Calculated properties

Crystal & Space group & Method & Conduction-band effective mass [m0] & experimental value \\
\hline
RaCl2 & Fm-3m, No. 225 & r2SCAN+rVV10 & 0.38 & - \\
KAsSeS & Cc, No. 9 & r2SCAN+rVV10 & 0.69 & - \\
cubic Ho2O3 & - & r²SCAN & 0.50 & - \\
C11H9NO4 & P21, No. 4 & r2SCAN+rVV10 & 14.00 & - \\
SrSe3 & Pc, No. 7 & r2SCAN+rVV10 & 0.34 & - \\
CaInMo2O8 & I-4, No. 82 & r2SCAN+U & 4.90 & - \\
C7H2NBr3 & P21/m, No. 11 & r2SCAN+rVV10 & 2.70 & - \\
CrVS3 & R-3, No. 148 & r²SCAN & 3.90 & - \\
K3TcO2(CN)4 & P-1, No. 2 & r²SCAN & 17.00 & - \\
TlNbOCl4 & C2 & r2SCAN+rVV10 & 1.40 & - \\
Na2AgAlP2 & Ibam, No. 72 & r²SCAN & 0.20 & - \\
ScAl2F9 & P-3m1, No. 164 & r²SCAN & 29.00 & - \\
Tl2MnCl3F & Immm, No. 71 & r2SCAN+U+rVV10 & 0.44 & - \\
LiCrV(PO4)2F2 & P1 & r2SCAN+U & 5.40 & - \\
KWF5 & C2/c, No. 15 & r2SCAN+U & 49.00 & - \\
CoSb2O3Br2 & P-1, No. 2 & r2SCAN+U+rVV10 & 1.30 & - \\
AgCu2PS4 & I-42m, No. 121 & r²SCAN & 0.27 & - \\
Ca(N2H4)2(BH4)2 & C2/m, No. 12 & r2SCAN+rVV10 & 0.88 & - \\
NaCuMgSe2 & P2/c, No. 13 & r²SCAN & 0.36 & - \\
Al2(B3O7)(OH) & Pnma & r²SCAN & 0.62 & - \\
TlCrP2Se7 & C2, No. 5 & r2SCAN+rVV10 & 0.89 & - \\
NbO2 & P21/c & r²SCAN & 1.70 & NbO2 (I41/a): electron mass 13 m_e \\
CdZn2(PO4)2 & P-1, No. 2 & r²SCAN & 0.45 & - \\
LaMnSbO & P4/nmm, No. 129 & r²SCAN & 2.60 & - \\